DFT results

| crystal | space group | theory | result |
|---|---|---|---|
| Pb3CuGe5O14 | C2/c | DFT-r2SCAN | V/N 13.8 Å3/atom |
| TaNb8 | I4/mmm | DFT-r2SCAN | hyperbolic bandwidth 0.00 eV; interband ε2 averaged over 800–2500 nm 9.5 |
| Zr2Fe3Rh | P63/mmc | DFT-r2SCAN | V/N 15.2 Å3/atom |
| CaSc5 | Cm | DFT-r2SCAN | 3d orbital population per Sc atom (occupied states) 1.9; DOS-weighted average of E − EF over occupied Sc 3d states -0.80 eV |